[PET-OMat-S+D3(BJ) (machine-learned potential)] ordered W0.25Mo0.75S2 [Imm2]: bulk modulus = 60 GPa
[PET-OMat-S (machine-learned potential)] Al1 B1 Sb2 [R3m], pressure: 3 GPa: average volume per atom = 23.1 Å3/atom
[r2SCAN] ordered Hf0.5Zr0.5O2 [P-4m2]: lowest optical phonon frequency at Γ (imaginary shown as negative) = 83.84 cm^-1
[PBEsol] Cd2Zn2STe3 [Pm], on the lattice of Hg2Zn2STe3: mean nearest-neighbour (NN) spacing = 2.573 Å, ⟨d⟩ from the Cd site to its 4 NNs = 2.732 Å
[TASK] Al2 As1 B2 N2 P1 [P-6m2], [11-20]–[0001] shear strain: +3.6%: theoretical min. direct gap = 0.391 eV
[GFN1-xTB (tight binding)] WS2 [P63/mmc], +4.5% biaxial strain in the (0001) plane, other dimensions held: energy relative to the unstrained structure = 48.34 meV per atom, average in-plane stress (tensile positive) = 9.249 GPa
[PBEsol] CuCo2O2S2 [Imma], +0.5% uniaxial strain along [001]: theoretical Eg = 0.00 eV
[LDA] zinc-blende CrSb [F-43m]: net magnetic moment μ = 1.50 μ_B/atom
[PBE] Mg1 O1 [Fm-3m], pressure: 10 GPa: εs = 9.2 [experimental value: Mg1 O1 (Fm-3m) at ambient pressure: static permittivity = 10 (298 K)]
[PBEsol] ordered RuGe0.25Si0.75 [R3], +2% biaxial strain parallel to (0001): out-of-plane strain ε⊥ for the (0001) orientation = -1.209 %
[PBE] Ir2 Ni1 Pt1 Si4 [Pm], -1.6% biaxial strain parallel to (100) (remark: doubtful): energy relative to the unstrained structure = 7.816 meV per atom
[PBEsol] Cd3 Mg4 S4 Se3 [R3m] (remark: doubtful: the differences between the cells may be largely numerical noise or rounding): CBM effective mass = 0.17 mₑ
[LAK] O8 Si3 Zr1 [P-4m2] (remark: doubtful: it includes the strain energy of another functional's geometry): formation energy from the elements = -3.11 eV atom⁻¹
[PBE] Al2 In1 O6 Sc1 [R3], +2% biaxial strain parallel to (10-10): theoretical Eg = 3.46 eV
[PBEsol] In1 P4 Sc2 Y1 [I4/mmm]: theoretical Eg = 0.00 eV
[PBE] Ba1 O6 Sr1 Ti2 [P4/mmm]: average volume per atom = 12.7 Å3/atom